Calculated properties

PBE gives V2HfO6 in C222 (biaxially strained by -3% in the (100) plane) an atomic volume of 20.3 Å^3/atom.
r2SCAN predicts that WSnO5 in Cm (remark: doubtful) has a harmonic average of the effective mass of holes over crystal directions of 5.490 m_e.
PBEsol gives Ni3Co3Fe2 in P-4m2 (biaxially strained by -1.6% in the (001) plane) an atomic volume of 10.4 Å^3/atom.
PBE predicts that ordered Zr0.5Ti0.5N in R-3m (biaxially strained by +1% in the (0001) plane) has a density of states within about 0.2 eV of the Fermi energy of 0.386 states/eV per atom.
r2SCAN gives LiSr2Co3O6 in Fmmm a magnetic moment of 0.05 μB/atom.
PBEsol gives TaBiBa2O6 in Pmm2 (remark: doubtful) a lowest zone-centre optic mode frequency (negative when imaginary) of 33.09 cm⁻¹.
PBEsol predicts that ordered Ge0.25Si0.75 in P-4m2 (biaxially strained by +2.4% in the (100) plane) has a lowest zone-centre optic mode frequency (negative when imaginary) of 122.4 cm⁻¹.
SevenNet-0 (machine-learned potential) gives FeNdLaO4 in I4mm an elastic tensor component C44 of 32.86 GPa, a νH of 0.332, an aggregate compressional wave velocity VP of 5.573 km s⁻¹, a transverse acoustic velocity vT in polycrystalline form of 2.798 km s⁻¹ and an elastic Debye temperature θD of 381.4 K.
rSCAN gives Co21Pt2B6 in Fm-3m a magnetic moment of 1.11 μB/atom.
optB88-vdW gives Ga5BN4As2 in P3m1 an atomic volume of 14.1 Å^3/atom.
SevenNet-0 (machine-learned potential) gives ordered LiTa0.5Nb0.5S3 in R3 (remark: without LO-TO splitting) a highest-frequency Γ mode without LO–TO splitting of 378 cm⁻¹.
PBEsol predicts that V2Ti3N5 in R-3m (at 10 GPa) (remark: doubtful) has a density of states within about 0.2 eV of the Fermi energy of 0.472 states/eV per atom.